Calculated properties

HSE06, intrinsic part, bands filled at 300 K gives tantalum mononitride (#189) (remark: two meshes differ by 9) a collinear spin Hall conductivity from HSE06 with spins parallel to the spin current of 12 ħ/e S/cm.